Calculations on the point defect Zr_Sb in stibnite Sb2S3 [Pnma] (substitutional on Wyckoff letter c (multiplicity 4), sulfur coordination number 5, mean neighbour distance 2.70 Å) with r2SCAN+rVV10 with HSE06 band edges (remark: a lower state may be missing; this method missed its lab check) yield a highest stable charge state of 1 e and a q_min (lowest stable charge state) of -1 e. Calculations on the point defect Re_Al in zinc-blende AlAs [F-43m] with HSE06 (remark: a charge may not be stable) yield a highest stable charge state of 2 e and a q_min (lowest stable charge state) of -1 e.